DFT results

compound, space group, system, theory, remark, result, expt.
La2FeAlO6, P4/mmm, -, WC, -, density of states within about 0.2 eV of the Fermi energy 0.272 states/eV per atom; electron spin polarization in an energy window around EF -57.26 %, -
Mo3Ru6Ni, P3m1, +1.5% uniaxial strain along [1-100], PBE, -, density of states within about 0.2 eV of the Fermi energy 1.058 states/eV per atom, -
RuZrCrN3, I4mm, on the lattice of HfZrCrN3, AM05, -, density of states within about 0.2 eV of the Fermi energy 0.552 states/eV per atom; electron spin polarization in an energy window around EF 63.98 %; largest local magnetic moment (spin contribution) 2.783 Bohr magnetons, -
CoZrH3, Cmcm, no spin, vdW-DF2, -, density of states within about 0.2 eV of the Fermi energy 0.593 states/eV per atom; energy difference ΔE relative to the calculation started from ferromagnetic (FM) order 45.93 meV per Co atom, -
Mn2ZnTe3, P-3m1, -, PBEsol, -, density of states within about 0.2 eV of the Fermi energy 0.495 states/eV per atom; electron spin polarization in an energy window around EF -0.77 %; largest local magnetic moment (spin contribution) 3.660 Bohr magnetons, -
SnCdSeTe, Pm, on the lattice of SnGeSeTe, r2SCAN, -, density of states within about 0.2 eV of the Fermi energy 0.128 states/eV per atom, -
RuNi2Ge, Fm-3m, -, RPBE, -, density of states within about 0.2 eV of the Fermi energy 1.423 states/eV per atom; avg. Fermi velocity vF 1.623 10⁵ m/s, -
CdMn3Te4, P-3m1, +2% uniaxial strain along [11-20], PBE, not the ground state, density of states within about 0.2 eV of the Fermi energy 0.563 states/eV per atom; electron spin polarization in an energy window around EF 19.01 %; largest local magnetic moment (spin contribution) 3.989 Bohr magnetons; E_strain 1.159 meV/atom; uniaxial normal stress (compression negative) 0.814 GPa, -
Ag3Cu3Sn2, Pmm2, -, PBE+SOC, -, density of states within about 0.2 eV of the Fermi energy 0.249 states/eV per atom, -
SnPbGe2, Pmm2, +1.6% uniaxial strain along [001], PBE, -, density of states within about 0.2 eV of the Fermi energy 0.214 states/eV per atom; avg. Fermi velocity vF 5.621 10⁵ m/s; E_strain 0.861 meV/atom; uniaxial normal stress (compression negative) 0.595 GPa, -
simple cubic Bi, Pm-3m, -, AM05, -, density of states within about 0.2 eV of the Fermi energy 0.552 states/eV per atom; avg. Fermi velocity vF 16.93 10⁵ m/s; G_VRH 17.31 GPa; Young's modulus (Voigt–Reuss–Hill average) 46.68 GPa; elastic stiffness constant C11 133.2 GPa; elastic stiffness constant C12 10.37 GPa, "Bi (R-3m): Young's modulus 31.7 GPa (in tension); Bi (rhombohedral, R-3m): shear modulus 12.4 GPa"
AlZrGeN, P-6m2, at 1.5 GPa, LDA, doubtful, density of states within about 0.2 eV of the Fermi energy 0.275 states/eV per atom, -
PdAuAgSn, R-3m, at 5 GPa, PBE, -, density of states within about 0.2 eV of the Fermi energy 0.326 states/eV per atom, -
MgCd2CuO4, P3m1, -, PBE, -, density of states within about 0.2 eV of the Fermi energy 0.458 states/eV per atom; electron spin polarization in an energy window around EF -57.50 %; largest local magnetic moment (spin contribution) 0.371 Bohr magnetons, -
NbWSe4, P-6m2, -, rVV10, -, density of states within about 0.2 eV of the Fermi energy 0.488 states/eV per atom, -
ordered Ta0.5Nb0.5Mo, Pmmm, +4.5% shear strain between [010] and [001], LDA, -, density of states within about 0.2 eV of the Fermi energy 0.615 states/eV per atom; avg. Fermi velocity vF 7.151 10⁵ m/s; E_strain 11.73 meV/atom; shear stress τ 5.434 GPa, -